Task: estimate the DFT-r2SCAN result for a Ga atom (bonded to 5 O; 3.11 Å from the defect) at an O vacancy (charge +2; the missing O was bonded to 1 Ga and 2 Zn; nearest metals Ga at 2.0 Å, Zn at 2.1 Å, Zn at 2.7 Å, Ga at 3.1 Å and Ga at 3.1 Å) in amorphous InGaZnO₄ generated with a cooling rate of 3 K/ps (remark: such values missed their lab check; a learned potential made the glass; the structure isn't a minimum in HSE06; includes a lasting rearrangement of the glass).
Answer: C_Q(⁷¹Ga) -19.8 MHz and asymmetry parameter η of the electric field gradient tensor 0.86

Q: What does LAK on r²SCAN geometries give for an O atom (bonded to 4 In; 3.73 Å from the defect) at interstitial H (charge +1; as a hydroxyl; nearest metals In at 2.4 Å, In at 2.7 Å, In at 2.8 Å, In at 2.9 Å and In at 3.3 Å) in a-In-Zn-O (cation ratio In:Zn = 2:1) (remark: such values missed their lab check; a learned potential made the glass)?
A: The ¹⁷O quadrupole coupling constant (C_Q) is -2.27 MHz.

Q: What does rev-vdW-DF2 give for the loss of one O atom from adsorbed HCOOH to the Rh(111) surface, leaving CHOH* and O*, at a CO precoverage of 6.0 per nm² (cell cross-section 1.01 nm^2)?
A: The O–C distance in the transition state, breaking bond is 2.03 Å, the ν‡ (magnitude of the imaginary frequency, fixed slab) is 347 1/cm, the net charge on the adsorbate at the saddle point (Bader partitioning) is -0.38 e and the zero-point energy correction to the forward activation energy is -0.07 eV.

Q: What does r²SCAN ΔSCF give for an Al–O defect pair (Al_{Si}–Oᵢ) in silicon-I (charge +1, atom: Si with 1 O at 1.81 Å and 3 Si at 2.33 to 2.48 Å, 1.8 Å from the defect) (remark: such values missed their lab check; one k-point can split like atoms by about 0.3 eV; the frozen core may make Si's shifts 10 to 20% too large)?
A: The Si 2p core-level shift relative to the perfect crystal is 1.60 eV, the initial-state Si 2p binding-energy shift with respect to the pristine crystal is 1.52 eV and the screening contribution to the Si 2p binding-energy shift with respect to the pristine crystal is 0.08 eV.